DFT results

[r2SCAN with semicore states] non-crystalline Ga-Zn oxide of metal composition Ga:Zn = 5:1, O atom (bonded to 3 Ga at 1.86 to 2.12 Å), undefected host, quenched structure no. 8 (remark: such values missed their lab check; a learned potential made the glass): ¹⁷O C_Q = 6.01 MHz
[HSE06 on r2SCAN geometries] a-InGaZnO (In:Ga:Zn = 1:4:1), O atom (bonded to 3 Ga; 2.58 Å from the defect) at an O vacancy holding one H (charge +1; as H on metal; the missing O was bonded to 1 In and 3 Ga; nearest metals Ga at 1.9 Å, Ga at 2.1 Å, Ga at 2.5 Å, In at 2.5 Å and Ga at 3.2 Å) (remark: such values missed their lab check; a learned potential made the glass): ¹⁷O C_Q = 5.51 MHz
[HSE06 on r2SCAN geometries] non-crystalline In-Zn oxide of metal composition In:Zn = 1:2, O atom (bonded to 2 In and 2 Zn; 2.88 Å from the defect) at an O vacancy with one H 4.2 Å away (charge -1; as H on metal; the missing O was bonded to 2 In and 2 Zn; the metals nearest to the vacant site are In at 1.6 Å, Zn at 2.0 Å, Zn at 2.5 Å, In at 3.1 Å and Zn at 3.3 Å) (remark: such values missed their lab check; a learned potential made the glass; it may ionize in a larger cell; metals trap two of the electrons, and in HSE06 such forms are almost never as stable as charge +1): ¹⁷O C_Q = 2.99 MHz
[HSE06 on r2SCAN geometries] amorphous In-Ga-Zn oxide (In:Ga:Zn = 2:1:3), O atom (bonded to 1 Ga and 2 Zn; 1.62 Å from the defect) at interstitial H (charge +1; as a hydroxyl; nearest metals Ga at 2.2 Å, Zn at 2.4 Å, Zn at 2.6 Å, Ga at 2.9 Å and In at 2.9 Å) (remark: such values missed their lab check; a learned potential made the glass; the sign means little, as η is near 1): ¹⁷O C_Q = -3.36 MHz
[DFT (r2SCAN)] non-crystalline Ga-Zn oxide of metal composition Ga:Zn = 2:1, O atom (bonded to 3 Ga; 3.79 Å from the defect) at an O vacancy with one H 3.5 Å away (charge -1; as H on metal; the missing O was bonded to 2 Ga and 1 Zn; the metals nearest to the vacant site are Ga at 1.3 Å, Ga at 1.8 Å, Zn at 2.1 Å, Ga at 3.2 Å and Ga at 3.5 Å) (remark: such values missed their lab check; a learned potential made the glass; metals trap two of the electrons): ¹⁷O C_Q = 5.23 MHz, electric-field-gradient (EFG) asymmetry η = 0.23
[HSE06 on r2SCAN geometries] non-crystalline Ga-Zn oxide of metal composition Ga:Zn = 1:5, O atom (neighbours Zn at 1.94 Å (which has 4 O), Zn at 2.02 Å (4 O), Zn at 2.07 Å (4 O), Zn at 2.10 Å (4 O), Zn at 2.28 Å (5 O); 2.67 Å from the defect) at interstitial H (charge -1; as H on metal; nearest metals Zn at 1.7 Å, Zn at 1.8 Å, Zn at 2.8 Å, Zn at 3.3 Å and Zn at 3.4 Å) (remark: such values missed their lab check; a learned potential made the glass; usually not the lowest form at this charge): ¹⁷O C_Q = 1.43 MHz, electric-field-gradient (EFG) asymmetry η = 0.49
[LAK on r2SCAN geometries] a-InGaZnO (In:Ga:Zn = 2:3:1), O atom (bonded to 2 In and 1 Ga; 2.72 Å from the defect) at an O vacancy (charge 0; the missing O was bonded to 2 In, 1 Ga and 1 Zn; nearest metals Zn at 1.4 Å, In at 1.8 Å, In at 2.3 Å, Ga at 2.7 Å and Ga at 3.8 Å) (remark: such values missed their lab check; a learned potential made the glass): ¹⁷O C_Q = 3.78 MHz
[LAK on r2SCAN geometries] a-InGaZnO (In:Ga:Zn = 1:3:2), O atom (bonded to 2 Ga and 1 Zn; 3.78 Å from the defect) at interstitial H (charge -1; as H on metal; nearest metals Ga at 1.6 Å, Zn at 2.3 Å, Zn at 2.4 Å, Ga at 2.7 Å and Zn at 3.1 Å) (remark: such values missed their lab check; a learned potential made the glass; usually not the lowest form at this charge): ¹⁷O C_Q = 5.03 MHz
[LAK on r2SCAN geometries] amorphous In-Ga oxide (In:Ga = 1:5), O atom (bonded to 3 Ga at 1.82 to 2.00 Å), defect-free, quenched sample 4 (remark: such values missed their lab check; a learned potential made the glass): ¹⁷O C_Q = 4.47 MHz
[LAK on r2SCAN geometries] amorphous In-Ga oxide (In:Ga = 3:1), O atom (bonded to 3 In; to 3 In and 1 Ga without the defect; 2.95 Å from the defect) at an O vacancy holding one H (charge +1; as H on metal; the missing O was bonded to 4 In; nearest metals In at 2.2 Å, In at 2.4 Å, In at 2.6 Å, In at 2.7 Å and Ga at 2.9 Å) (remark: such values missed their lab check; a learned potential made the glass): ¹⁷O C_Q = -2.87 MHz
[DFT (r2SCAN)] non-crystalline In-Zn oxide of metal composition In:Zn = 5:1, O atom (bonded to 3 In; 3.66 Å from the defect) at an O vacancy holding two H (charge +2; as one H on metal and a hydroxyl; the missing O was bonded to 3 In; nearest metals In at 2.0 Å, In at 2.1 Å, In at 2.3 Å, Zn at 3.4 Å and In at 3.6 Å) (remark: such values missed their lab check; a learned potential made the glass): ¹⁷O C_Q = 4.78 MHz, electric-field-gradient (EFG) asymmetry η = 0.56
[HSE06 on r2SCAN geometries] a-InGaZnO (In:Ga:Zn = 3:1:2), O atom (bonded to 1 In, 1 Ga and 2 Zn; 2.47 Å from the defect) at interstitial H (charge -1; as H on metal; nearest metals In at 1.9 Å, In at 2.0 Å, Zn at 2.3 Å, Zn at 2.8 Å and In at 3.2 Å) (remark: such values missed their lab check; a learned potential made the glass; usually not the lowest form at this charge): ¹⁷O C_Q = 2.38 MHz
[LAK on r2SCAN geometries] a-InGaZnO (In:Ga:Zn = 3:2:1), O atom (bonded to 3 Ga at 1.88 to 1.96 Å), undefected host, quenched structure no. 6 (remark: such values missed their lab check; a learned potential made the glass): ¹⁷O C_Q = 5.83 MHz
[HSE06 on r2SCAN geometries] amorphous In-Ga-Zn oxide (In:Ga:Zn = 1:2:1), O atom (bonded to 1 In and 2 Ga; 2.57 Å from the defect) at interstitial H (charge -1; as H on metal; nearest metals Zn at 1.6 Å, Ga at 1.9 Å, Ga at 3.0 Å, Ga at 3.1 Å and Ga at 3.2 Å) (remark: such values missed their lab check; a learned potential made the glass; usually not the lowest form at this charge): ¹⁷O C_Q = 6.64 MHz
[HSE06 on r2SCAN geometries] non-crystalline In-Zn oxide of metal composition In:Zn = 2:1, O atom (bonded to 3 In and 1 Zn; 3.67 Å from the defect) at interstitial H (charge +1; as a hydroxyl; nearest metals Zn at 2.4 Å, In at 2.8 Å, In at 2.8 Å, In at 2.9 Å and In at 3.2 Å) (remark: such values missed their lab check; a learned potential made the glass): ¹⁷O C_Q = 2.30 MHz
[DFT (r2SCAN)] amorphous In-Ga-Zn oxide (In:Ga:Zn = 5:1:6), O atom (bonded to 2 In and 2 Zn; 3.61 Å from the defect) at an O vacancy (charge 0; the missing O was bonded to 2 In and 2 Zn; nearest metals In at 1.7 Å, Zn at 1.7 Å, In at 2.4 Å, Zn at 2.7 Å and Zn at 3.1 Å) (remark: such values missed their lab check; a learned potential made the glass): ¹⁷O C_Q = 1.87 MHz, electric-field-gradient (EFG) asymmetry η = 0.64